Task: estimate the r²SCAN+rVV10 result for anorpiment (arsenic(III) sulfide).
Answer: C45 -0.2 GPa, C46 -0.1 GPa and C56 1.2 GPa